First-principles data

compound; space group; case; theory; remark; result
CdZnS2 (cadmium zinc sulfide); No. 160; -1.6% strain applied along the [0001] axis; DFT (PBE); -; calculated minimum vertical band gap 1.374 eV
CsTlBr3; Pm-3m; -; SevenNet-0 (machine-learned potential); -; "aggregate compressional wave velocity VP 2.380 km/s; transverse sound velocity vt of the polycrystalline aggregate 1.227 km/s; θD from the mean sound velocity 119.1 K"
Au-Ag-Sn compound AuAg2Sn3; No. 42; -3% strain applied along the [100] axis; DFT (PBEsol); -; "density of electronic states g(E) within roughly 0.2 eV on either side of the Fermi level 0.346 states/eV per atom; strain energy 6.003 meV atom⁻¹; uniaxial stress (tension positive) -3.093 GPa"
beta-pyrochlore RbOs2O6; -; biaxially strained by +2% in the (001) plane; DFT (PBEsol); -; "density of electronic states g(E) within roughly 0.4 eV on either side of the Fermi level 0.611 states/eV per atom; strain energy 8.483 meV atom⁻¹; average of the two in-plane principal stresses (tension taken as positive) 4.714 GPa"
Rb5PBr2; P4/mmm; -; PBE0; -; calculated bandgap 1.58 eV
Cu2CdSnO4 (copper cadmium tin oxide); No. 12; biaxially strained by +1% in the (001) plane; MACE-MPA-0+D3(BJ) (machine-learned potential); -; "strain energy 1.720 meV atom⁻¹; average of the two in-plane principal stresses (tension taken as positive) 1.916 GPa"
HfZrTiGeO8; No. 82; -; mBJ; -; calculated bandgap 4.18 eV
Hg4MgSeTe4; I-4; +1.5% uniaxial strain along [110]; r2SCAN meta-GGA; -; average volume per atom 34.0 A^3/atom
silver chromium disulfide; No. 160; -; DFT (PBE); -; calculated bandgap 0.76 eV
TaNbC2; P3m1; -; DFT (PBEsol); -; density of electronic states g(E) within roughly 0.4 eV on either side of the Fermi level 0.326 states/eV per atom
Al5PAs4; No. 119; lattice parameters set to Ga5PAs4 values; DFT (PBE); doubtful; effective mass of electrons 0.34 m_e
rock salt silver monochloride; -; -; rSCAN; -; hole effective mass mh* harmonically averaged over directions 0.665 m_e
TiGeSiO6; P2; -3% biaxial strain in the (001) plane, other dimensions held; r2SCAN meta-GGA; -; average of the two in-plane principal stresses (tension taken as positive) -7.401 GPa
manganese mononitride; No. 186; -; DFT (PBEsol); -; E_f -0.38 eV per atom
Al2GaAs3 (aluminum gallium arsenide); No. 44; -; DFT (PBEsol); -; "density ρ 4.219 g/cm^3; nearest-neighbor distance averaged over all atoms 2.456 Å; unit-cell parameter a 4.014 Å; lattice parameter b 12.04 Å; c lattice constant 5.674 Å; mean Al-site bond distance (CN = 4) 2.459 Å"
NdTiO2S; No. 123; -; MACE-MPA-0 (machine-learned potential); -; bulk elastic modulus 144 GPa